Calculated properties

| Crystal | Space group | Functional | Largest principal refractive index at 450 nm |
|---|---|---|---|
| Ra5Ta4O15 | P-3m1 | r2SCAN with the gap of HSE06, with independent particles | 2.17 |
| double perovskite strontium magnesium tungstate | #87 | r2SCAN with the gap of HSE06, with independent particles | 2.15 |